First-principles data

When MnFeCoNi (Pmm2) (+1.6% biaxial strain in the (001) plane, other dimensions held) is calculated with DFT-PBEsol, the magnetic moment is 0.94 μ_B/atom. Measurements on unstrained MnFeCoNi (fcc, Fm-3m) find a saturation moment per atom of 0.19 μB (as-cast, not at 0 K).